Simulation summary

[r2SCAN+rVV10] unsupported (100) nanosheet of 7 cation layers taken from cubic rock-salt MgO (Fm-3m), 3×3 lateral cell (79 Å²), no adsorbates, 1 substitutional Zn at Mg sites, dopants in the subsurface cation layer (remark: not checked against measurements): average bond-vector change from doping in cation layer 1, counting from the doped side = 0.01 Å, average bond-vector change from doping in cation layer 2, counting from the doped side = 0.01 Å, average bond-vector change from doping in cation layer 3, counting from the doped side = 0.01 Å, average bond-vector change from doping in cation layer 4, counting from the doped side = 0.00 Å, average bond-vector change from doping in cation layer 5, counting from the doped side = 0.00 Å, average bond-vector change from doping in cation layer 6, counting from the doped side = 0.00 Å
[PBEsol on HSE06 geometries] baddeleyite-type HfO2, defect pair of substitutional Nb on the Hf site and substitutional La on the Hf site, charge -1, spin 1/2, about C1 symmetry, nucleus: Hf with 7 O at 2.06 to 2.26 Å, 3.42 Å from the atom with the most spin (remark: hardly checked against measurements for such a metal; the isotropic part lacks core polarization): isotropic hyperfine coupling constant of ¹⁷⁷Hf = 9.80 MHz, ¹⁷⁷Hf anisotropic hyperfine parameter b (A∥ = a + 2b) = 0.30 MHz
[harmonic transition-state theory on RPBE//rev-vdW-DF2] the reaction N2H4* → 2 NH2* on Mo(321) precovered with 2.7 CH2CHCH2 per nm², 1.11 nm² cell (remark: the layer rearranges into a higher form than its reference, and a lower one may exist): log10 k_fwd (s⁻¹) at 200 °C = 13.0, log10 k_fwd (s⁻¹) at 300 °C = 13.1, log10 k_fwd (s⁻¹) at 400 °C = 13.1
[r2SCAN] Rh (#225), decohesion at a (111) layer of copper atoms substituting for rhodium, 4.0 Cu atoms/nm² (1 per 4 primitive surface cells), charge-neutral supercell, cleaved between atomic layers 2.19 Å apart, Cu on the relaxed cleavage surface (remark: r2SCAN probably overstates the clean faces' magnetism): work function (of the face with Cu) = 5.01 eV
[rev-vdW-DF2//r2SCAN+rVV10] otherwise clean (110)-oriented GaSb surface, reaction PHC(CH3)3* → PH* + H* + CH2C(CH3)2(g) (β-hydride elimination; the group's β H atom goes to a surface Sb atom that is three or more bonds from its site) at two bonded surface atoms (Ga-PHC(CH3)3 and Sb-H), periodic surface cell, 1.58 nm² (remark: not checked against measurements; a lower path may exist): Ea from the start of the path = 2.65 eV, Eb,rev referenced to the adsorbed products = 0.18 eV, overall barrier height, largest energy difference between any state and a later, higher one, counting desorption = 2.75 eV
[HSE06 on r2SCAN geometries] a-In-Ga-O (cation ratio In:Ga = 2:1), O atom (bonded to 4 In; 2.79 Å from the defect) at an O vacancy holding two H (charge 0; as two H on metals; the missing O was bonded to 2 In and 2 Ga; nearest metals Ga at 2.0 Å, Ga at 2.0 Å, In at 2.6 Å, In at 2.6 Å and Ga at 3.5 Å) (remark: such values missed their lab check; a learned potential made the glass): C_Q(¹⁷O) = 2.52 MHz
[r2SCAN] amorphous Ga-Zn oxide (Ga:Zn = 2:1), O atom (bonded to 2 Ga and 1 Zn; to 2 Ga and 2 Zn without the defect; 2.90 Å from the defect) at an O vacancy (charge 0; the missing O was bonded to 2 Ga and 1 Zn; nearest metals Ga at 1.4 Å, Ga at 1.6 Å, Zn at 2.4 Å, Ga at 3.1 Å and Ga at 3.3 Å) (remark: not checked against measurements; a learned potential made the glass; with the core hole its sign may differ): ΔEB(O 1s, initial state) with respect to the pristine-film O average = -0.19 eV, initial-state contribution to the O 1s binding energy shift, referenced to the same atom with no defect present = -0.11 eV
[HSE06 ΔSCF on r2SCAN geometries] a-Ga-Zn-O (cation ratio Ga:Zn = 1:2), O atom (of a hydroxyl; neighbours Ga at 1.92 Å (which has 4 O), Zn at 2.12 Å (4 O), Zn at 2.34 Å (5 O); H at 0.974 Å; 0.97 Å from the defect) at interstitial H (charge -1; as a hydroxyl; nearest metals Zn at 2.5 Å, Ga at 2.5 Å, Zn at 2.6 Å, Zn at 2.7 Å and Zn at 3.0 Å) (remark: a learned potential made the glass; metals trap two of the electrons, and in HSE06 such forms are almost never as stable as charge +1; includes a lasting rearrangement of the glass; without the cell's charged background, about 0.2 eV higher per unit of positive charge): EB(O 1s) − ⟨EB(O 1s, defect-free film)⟩ = 1.56 eV